First-principles data

Formula & Symmetry & Case & Functional & Remark & Result \\
\hline
Ba$_2$TlSbO$_6$ & R$\bar{3}$ & - & AM05 & - & volume 15 Å³ per atom \\
MgCrH6 & R-3 & - & DFT (PBEsol) & - & formation energy 0.2 eV per atom \\
intermetallic TaCu & Pm$\bar{3}$m & - & RPA@r²SCAN & - & formation energy 0.2 eV per atom \\
SrZrBiSbO$_8$ & Cm & - & HSE06 hybrid DFT & - & computed smallest direct gap 2.045 eV; hole mass (harmonic mean over directions) 2.663 m_e \\
intermetallic Ru$_5$RhPt$_2$ & P3m1 & - & DFT (PBEsol) & - & volume 14 Å³ per atom \\
TaNb6 & I4/mmm & - & GFN1-xTB (tight binding) & - & bulk modulus 110 GPa \\
intermetallic LaAu$_2$Li$_2$ & I4/mmm & (001) in-plane biaxial strain of -0.8% & PBEsol+D3(BJ) & - & density of states within about 0.2 eV of the Fermi level 0.455 states/eV per atom; energy relative to the unstrained cell 0.798 meV/atom; mean in-plane stress, positive in tension -0.791 GPa \\
intermetallic CaLa$_2$Zn$_6$ & P6/mmm & uniaxial strain ε = -1.5% along [0001] & DFT (PBEsol) & - & density of states within about 0.2 eV of the Fermi level 0.765 states/eV per atom \\
intermetallic HfNbMnFe & F$\bar{4}$3m & - & HSE06 hybrid DFT & - & formation energy 0.4 eV per atom \\
intermetallic MoPt$_5$ & P$\bar{6}$2m & - & r2SCAN meta-GGA & - & volume 15 Å³ per atom \\
Ba$_6$Mo$_3$O$_{14}$ (barium molybdenum oxide) & P3 & - & SevenNet-l3i5 (machine-learned potential) & - & elastic constant C44 20.44 GPa; Poisson's ratio (Hill average) 0.331; longitudinal speed of sound in a polycrystal 3.433 km/s; transverse speed of sound in a polycrystal 1.726 km/s; elastic Debye temperature 215.6 K \\
B2 TiCu & Pm$\bar{3}$m & - & DFT (PBEsol) & doubtful & density of states within about 0.2 eV of the Fermi level 0.946 states/eV per atom \\
Y$_3$RuPb$_3$Ge$_2$ (yttrium ruthenium lead germanide) & P$\bar{6}$2m & - & optB86b-vdW & - & computed band gap 0.0 eV \\
intermetallic TaNbCo$_4$Mo$_2$ & P$\bar{4}$m2 & (001) in-plane biaxial strain of +1% & PET-OMat-S (machine-learned potential) & - & energy relative to the unstrained cell 1.425 meV/atom; mean in-plane stress, positive in tension 1.717 GPa \\
Nb$_8$Te$_3$ (niobium telluride) & R$\bar{3}$m & - & MACE-MPA-0 (machine-learned potential) & doubtful: it includes the strain energy of another functional's geometry & formation energy 0.1 eV per atom \\
Ti$_2$CrIr$_2$CuGa$_2$ & P$\bar{4}$m2 & P$\bar{4}$m2 site ordering, fraction of unlike pairs = 33% & BEEF-vdW & - & density of states within about 0.4 eV of the Fermi level 0.738 states/eV per atom \\